Simulation summary

According to HSE06 ΔSCF on r2SCAN+rVV10 geometries, a C atom (in a molecule with no bond to the surface; bonded to 3 H and C) of intact adsorbed BuOH on non-crystalline SiO₂ carrying 4.1 OH per nm² of surface (θ = 0.69 nm⁻²) (remark: its lab check passed, but had no case like this; one small patch, and a learned potential made the glass; the surface is metastable, as it has a lower form) has a C 1s BE (vs. E_vac of the adsorbate-free surface, one-point calibration to experiment) of 289.45 eV. According to HSE06 ΔSCF on r2SCAN+rVV10 geometries, a C atom (bonded to 3 C) of intact adsorbed benzaldehyde on HfO₂(-111) (monoclinic, hydroxylated, 2.3 terminal OH nm⁻² + 2.3 bridging OH nm⁻²) (θ = 0.76 nm⁻²) (remark: its lab check passed, but had no case like this) has a C 1s BE (vs. E_vac of the adsorbate-free surface, one-point calibration to experiment) of 290.90 eV.